Simulation summary

amorphous InGaZnO4, In atom (bonded to 5 O; 3.80 Å from the defect) at an O vacancy holding two H (charge +2; as one H on metal and a hydroxyl; the missing O was bonded to 1 In, 1 Ga and 1 Zn; nearest metals Ga at 1.8 Å, In at 2.4 Å, Zn at 2.5 Å, Zn at 3.0 Å and Ga at 3.6 Å) by LAK on r2SCAN geometries (remark: such values missed their lab check, which had only other elements; a learned potential made the glass) -> ¹¹⁵In quadrupolar coupling constant C_Q 166 MHz